Simulation summary

HfGaSn in Cmcm, #63; DFT-r2SCAN; states at the Fermi level per eV per atom of its element (Hf 5d) 0.75; states at the Fermi level per eV per atom of its element (Ga 4s) 0.055; states at the Fermi level per eV per atom of its element (Ga 4p) 0.21; states at the Fermi level per eV per atom of its element (Sn 5s) 0.034; states at the Fermi level per eV per atom of its element (Sn 5p) 0.24
Cs₂ReI₄Cl₂ in C2/m, #12; r²SCAN+rVV10; electron effective mass 6.40 m_e